alpha-Al2O3 (R-3c), Ag on Al's site, charge 0, spin 1, about C3 symmetry, nucleus: O with 4 Al at 1.85 to 1.97 Å, 4.73 Å from the atom with the most spin, mean of 3 alike
functional: HSE06
¹⁷O hyperfine coupling (Axx + Ayy + Azz)/3: -1.55 MHz
¹⁷O anisotropic hfi parameter (A∥ − a)/2: -1.03 MHz
¹⁷O quadrupole coupling constant: 2.51 MHz
η: 0.49
spin density integrated over the atom's Voronoi cell: 0.011 electrons
p-projected spin magnetization within the atom's PAW sphere: 0.009 electrons

m-HfO2, strontium substituting for hafnium, charge -1, spin 1/2, about C1 symmetry, nucleus: O with 2 Hf at 2.02 to 2.09 Å, 1 O at 2.09 Å and 1 Sr at 2.38 Å, with the most spin
functional: r2SCAN on HSE06 geometries
remark: this charge is never the stable one; in a test radical the isotropic part was over 25% off the all-electron value
¹⁷O hyperfine coupling (Axx + Ayy + Azz)/3: -81.5 MHz
¹⁷O anisotropic hfi parameter (A∥ − a)/2: -87.0 MHz